Computed values

Ta2NbC3 [P-6m2, #187] | DFT (PBE) | crystal density: 11.70 g/cm³ | mean NN distance: 2.273 Å | lattice parameter along the a axis: 3.052 Å | cell parameter along the c axis: 8.637 Å | ⟨dNN⟩ (C site, 6-fold coordination): 2.275 Å